Simulation summary

Q: What does dielectric-dependent PBE0 give for amorphous La0.7Nb0.3O1.8 on GaN (remark: a learned potential made the glass)?
A: The calculated insulator bandgap Eg is 5.379 eV.

Task: estimate the dielectric-dependent PBE0 result for amorphous Ta0.7In0.3O2.2 on GaN (remark: a learned potential made the glass).
Answer: calculated insulator bandgap Eg 5.412 eV

Task: estimate the dielectric-dependent PBE0 result for SiGe with an Al0.9Mg0.1O1.45 overlayer (remark: a learned potential made the glass; this method failed its lab check).
Answer: calculated insulator bandgap Eg 7.083 eV

Q: What does dielectric-dependent PBE0 give for GaN with a Sr0.6Si0.4O1.02N0.25 overlayer (remark: a learned potential made the glass)?
A: The calculated insulator bandgap Eg is 4.818 eV.

Task: estimate the dielectric-dependent PBE0 result for 4H-SiC with a Hf0.7Ga0.3O1.85 overlayer (remark: a learned potential made the glass).
Answer: calculated insulator bandgap Eg 5.968 eV

Task: estimate the dielectric-dependent PBE0 result for amorphous Ta0.6Si0.4O2.3 on Si (remark: a learned potential made the glass; this method failed its lab check).
Answer: calculated insulator bandgap Eg 6.380 eV

Task: estimate the dielectric-dependent PBE0 result for amorphous La0.6Zn0.4O1.3 on GaN (remark: a learned potential made the glass).
Answer: calculated insulator bandgap Eg 4.547 eV

Q: What does dielectric-dependent PBE0 give for MoS2 monolayer with an YO0.91N0.39 overlayer (remark: a learned potential made the glass; this method failed its lab check)?
A: The calculated insulator bandgap Eg is 3.440 eV.

Q: What does dielectric-dependent PBE0 give for MoS2 monolayer with a Ta0.6Hf0.4O2.3 overlayer (remark: a learned potential made the glass; this method failed its lab check)?
A: The calculated insulator bandgap Eg is 5.632 eV.